Computed values

crystal, symmetry, case, functional, remark, result
monoclinic Ag2Co2Cu3, "Cm, monoclinic", "substitutional Pd impurity at the Ag site (next to 4 Ag, 5 Co and 3 Cu), substituted fraction x = 1/10", HSE06, -, D(E) averaged from about 0.4 eV below to about 0.4 eV above EF 0.253 states/eV per atom
Ba2CuO3, Immm, "Sc substituting for Cu, 1 in 5", r²SCAN, "doubtful: a missing or small moment may come from starting with too little spin, or none", D(E) averaged from about 0.4 eV below to about 0.4 eV above EF 0.153 states/eV per atom
tetragonal HfTe4, "P4/mcc, tetragonal", -, r²SCAN-L, -, D(E) averaged from about 0.4 eV below to about 0.4 eV above EF 0.216 states/eV per atom
tetragonal Au4GaLa2Si3, "P-4m2, tetragonal", "neutral Au monovacancy (site 3 of 3), 30 atoms per supercell", TM, -, D(E) averaged from about 0.4 eV below to about 0.4 eV above EF 0.403 states/eV per atom
tetragonal CuGaPt2, "P4/mmm, tetragonal", "neutral Ga monovacancy, 32 atoms per supercell", r²SCAN+SOC, -, D(E) averaged from about 0.4 eV below to about 0.4 eV above EF 0.346 states/eV per atom
monoclinic Au18Pd13Pt2, "C2, monoclinic", far configuration, HISS, -, D(E) averaged from about 0.4 eV below to about 0.4 eV above EF 0.355 states/eV per atom
monoclinic Hf2Mg3N6Ta, "C2/m, monoclinic", "neutral Mg-on-Hf antisite defect, 36 atoms per supercell", MS1, -, D(E) averaged from about 0.4 eV below to about 0.4 eV above EF 0.091 states/eV per atom
hexagonal HfN8Zr7, "P-6m2, hexagonal", -, BEEF-vdW, -, D(E) averaged from about 0.4 eV below to about 0.4 eV above EF 0.278 states/eV per atom
KBa3Nb4O12, P4/mmm, "N substituting for O (site 3 of 3), 1 in 24", HSE06, -, D(E) averaged from about 0.4 eV below to about 0.4 eV above EF 0.178 states/eV per atom
Au3Cu5, Cmmm, "neutral Cu-on-Au antisite (next to 4 Au and 8 Cu), 32-atom cell", PBEsol, -, D(E) averaged from about 0.4 eV below to about 0.4 eV above EF 0.282 states/eV per atom
rhombohedral N5NbZr4, "R-3m, rhombohedral", "neutral Zr monovacancy (site 1 of 2), 30 atoms per supercell", r²SCAN, "doubtful: the average over energy may be far from the value at the Fermi level itself, and can even change the other way", D(E) averaged from about 0.4 eV below to about 0.4 eV above EF 0.314 states/eV per atom
CoO2Pt delafossite, -, "substitutional P impurity at the Co site, substituted fraction x = 1/7", r²SCAN, -, D(E) averaged from about 0.4 eV below to about 0.4 eV above EF 0.351 states/eV per atom; spin polarization near EF 56.84 %; total spin magnetic moment of the cell 1.707 μ_B; maximum local spin moment 0.302 μ_B
trigonal NbSe6Te2W3, "P3m1, trigonal", -, r²SCAN, -, D(E) averaged from about 0.4 eV below to about 0.4 eV above EF 0.245 states/eV per atom
tetragonal Au2Cu4Pt, "I4/mmm, tetragonal", -, WC, -, D(E) averaged from about 0.4 eV below to about 0.4 eV above EF 0.323 states/eV per atom
Sr2Pt4CuAl3, P-4m2, "neutral Al-on-Pt antisite (site 2 of 3), 30-atom cell", MS0, -, D(E) averaged from about 0.4 eV below to about 0.4 eV above EF 0.410 states/eV per atom
tetragonal CaPd9Zr2, "P4/mmm, tetragonal", -, HSE06, -, D(E) averaged from about 0.4 eV below to about 0.4 eV above EF 0.218 states/eV per atom
hexagonal Ni3Zn4, "P63/m, hexagonal", "neutral C interstitial defect, 28 atoms per supercell", WC, -, D(E) averaged from about 0.4 eV below to about 0.4 eV above EF 0.483 states/eV per atom
TaS2, R-3m, "Sn substituting for Ta, 1 in 8", optB88-vdW, -, D(E) averaged from about 0.4 eV below to about 0.4 eV above EF 0.473 states/eV per atom
TaMoN, P4/nmm, "As substituting for N, 12.5% As", PBEsol, -, D(E) averaged from about 0.4 eV below to about 0.4 eV above EF 0.269 states/eV per atom
trigonal In3Pd2, "P-3m1, trigonal", "substitutional Sn impurity at the Pd site, substituted fraction x = 1/12", HISS, doubtful, D(E) averaged from about 0.4 eV below to about 0.4 eV above EF 0.191 states/eV per atom
tetragonal CGe4Si, "I-4m2, tetragonal", -, AM05, -, D(E) averaged from about 0.4 eV below to about 0.4 eV above EF 0.104 states/eV per atom
orthorhombic GeLaPd2Sb, "Cmme, orthorhombic", "substitutional Pb impurity at the Ge site, substituted fraction x = 1/6", TM, -, D(E) averaged from about 0.4 eV below to about 0.4 eV above EF 0.445 states/eV per atom
tetragonal BFN, "P4/mmm, tetragonal", "substitutional Hf impurity at the Nb site, substituted fraction x = 1/4", PBEsol, not the ground state, D(E) averaged from about 0.4 eV below to about 0.4 eV above EF 0.212 states/eV per atom; spin polarization near EF -42.15 %; maximum local spin moment 3.435 μ_B
tetragonal Pd5Si2Y2, "P4/mmm, tetragonal", "substitutional Sn impurity at the Si site, substituted fraction x = 1/8", N12, -, D(E) averaged from about 0.4 eV below to about 0.4 eV above EF 0.345 states/eV per atom